Calculated properties

Task: estimate the GGA-PBEsol result for monoclinic VAu2 (space group C2/m).
Answer: energy of formation 0.0 eV per atom

Task: estimate the HSE result for post-perovskite MgGeO3 (space group Cmcm).
Answer: lattice constant a 2.804 Å, lattice constant b 9.334 Å, lattice constant c 6.920 Å, density 5.315 g/cm³, mean distance to the nearest neighbour 1.925 Å and mean distance from Ge to its 6 nearest neighbours 1.900 Å
In the lab, MgGeO3 (ilmenite, R-3) shows a density of 4.97 g/cm³.

Q: What does GGA-PBEsol give for MoRh2Al3 (space group P4/mmm)?
A: The energy of formation is -0.7 eV per atom.

Task: estimate the GGA-PBEsol result for monoclinic CaPbCu4O6 (space group P21/m) (2/2 SL).
Answer: energy of formation -1.0 eV per atom

Task: estimate the SevenNet-0 (machine-learned potential) result for tetragonal TaAgCu2 (space group I4/mmm).
Answer: energy of formation 0.2 eV per atom

Task: estimate the LDA result for Li2WS3 (space group R-3c).
Answer: density of states within about 0.4 eV of the Fermi level 0.529 states/eV per atom

Q: What does HSE give for orthorhombic MoP (space group Pnma)?
A: The energy of formation is -0.6 eV per atom.

Task: estimate the LAK result for Rh8CuNi (space group P4/mmm) (1 + 1 superlattice).
Answer: density of states within about 0.4 eV of the Fermi level 1.336 states/eV per atom

Q: What does TM give for B19 NbPt?
A: The volume is 16 Å³ per atom.

Q: What does r²SCAN give for CsKAgF5 (space group Pmmm) (3 + 3 superlattice)?
A: The density is 3.874 g/cm³, the mean distance to the nearest neighbour is 2.282 Å, the lattice constant a is 4.307 Å, the lattice constant b is 6.013 Å, the lattice constant c is 18.61 Å and the mean distance from Cs to its 10 nearest neighbours is 3.128 Å.

Q: What does r²SCAN give for orthorhombic VMoGe4 (space group Cmme) (2/2 SL)?
A: The density is 8.194 g/cm³, the mean distance to the nearest neighbour is 2.653 Å, the lattice constant a is 4.654 Å, the lattice constant b is 8.194 Å, the lattice constant c is 9.298 Å and the mean distance from Mo to its 10 nearest neighbours is 2.704 Å.

Task: estimate the GGA-PBEsol result for orthorhombic Rb2CuP (space group Cmcm).
Answer: volume 28 Å³ per atom